Ga5AlP3Sb3 (P3m1) was studied in PBEsol, where its G_VRH equals 36.91 GPa, its Hill Young's modulus EH equals 92.96 GPa, its c11 equals 117.4 GPa, its c12 equals 40.77 GPa, its c13 equals 32.35 GPa and its c33 equals 133.8 GPa.